- ScZnGa5 in P4/mmm: DFT-LDA enthalpy of formation -0.26 eV/atom
- MgCd₂ZnTe₄ in R3m: AM05+U theoretical band gap E_g 0.93 eV
- ScZrAl in P4/nmm: r2SCAN meta-GGA average volume per atom 21.0 Å³/atom
- Ni₃In in P6₃/mmc, -2.4% strain along the [11̄00] axis, no transverse cell relaxation: DFT (PBEsol) magnetic moment per atom 0.12 Bohr magnetons per atom
- Zr₂CN in P6₃/mmc, keeping the Nb₂CN lattice: DFT (PBEsol) intrinsic resistivity at 300 K 28.5 μΩ-cm
- Ta₂HfW₅ in P4̄m2: r2SCAN meta-GGA intrinsic resistivity at 300 K 10.7 μΩ-cm
- In2CdF4 in I4/mmm, +1.2% biaxial strain in the (001) plane: DFT-LDA softest optical mode frequency at q = 0 (negative if unstable) 61.25 cm⁻¹
- ScLaPt₂Al₂ in P3̄m1: SevenNet-l3i5 (machine-learned potential) elastic stiffness c44 15.78 GPa, VRH Poisson's ratio 0.408
- Mg₂ZnO₃ in P4/nmm: r2SCAN meta-GGA length of lattice vector a 2.987 Å, lattice constant c 12.69 Å, ρ_calc 4.754 g/cm³, nearest-neighbor distance averaged over all atoms 2.097 Å, shortest bond length from Mg to its first coordination sphere 2.086 Å, longest Mg–X distance (X = first-shell neighbor) 2.112 Å
- PbZnS₂ in R3̄m: PET-OMat-S (machine-learned potential) bulk modulus B_0 63 GPa
- In₃GaSb₄ in P4̄m2: DFT (PBEsol) G_H 22.15 GPa, E_VRH 57.01 GPa, elastic stiffness c11 77.45 GPa, elastic stiffness c12 21.24 GPa, elastic stiffness c13 34.57 GPa, elastic stiffness c33 65.24 GPa
- Ti2Pt2GeSi in R3m: WC average volume per atom 17.1 Å³/atom